## freestanding (-111)-oriented monoclinic ZrO2 (P21/c) thin film with a thickness of 6 cation layers, with 2 H2O taken up on each face, doped with 2 La for Zr and 1 O vacancy per 44 Å² cell, dopants in the outermost cation layer
r2SCAN on r2SCAN+rVV10 geometries results
remark: not checked against measurements; includes a lasting rearrangement of the host
energy of solution of lanthanum from hexagonal La2O3, forming monoclinic ZrO2: -0.203 eV per La

## freestanding (111)-oriented HfO2 thin film 6 cation layers thick, cut from the ferroelectric orthorhombic Pca2_1 phase, polar axis c, 1×2 cell, with 2 × (OH⁻ added on the positive face and H⁺ added on the negative face), doped with 2 La for Hf and 1 O vacancy per 90 Å² cell, dopants in the outermost cation layer at the polarization's positive face
PBEsol on r2SCAN+rVV10 geometries results
remark: not checked against measurements
energy of solution of lanthanum from hexagonal La2O3, forming monoclinic HfO2: -1.535 eV per La